VWO5 in P4/n; HSE06+D3(BJ); G_Hill 33.60 GPa; E_Hill 73.35 GPa; second-order elastic constant C11 119.4 GPa; second-order elastic constant C12 -16.43 GPa; second-order elastic constant C13 14.36 GPa; second-order elastic constant C33 33.26 GPa